Calculated properties

HfTiS4 (P-3m1), +2.4% biaxial strain in the (0001) plane by HSE06+D3(BJ) -> calculated band-gap energy 1.13 eV
Ni3InSn2 (P6/mmm) by r2SCAN meta-GGA -> bulk resistivity at room temperature 8.3 uOhm cm